1. La2Ru2PbSi (space group No. 99): DFT (r2SCAN) volume per atom 23.8 Å³/atom